Q: What does SevenNet-l3i5 (machine-learned potential) give for trigonal Sr2GeVO6 (P-3m1, trigonal)?
A: The mean atomic volume is 13.4 Å³ per atom.

Q: What does PBE give for La2TiAlS6 (P4/mmm)?
A: The ΔHf is -1.50 eV atom⁻¹.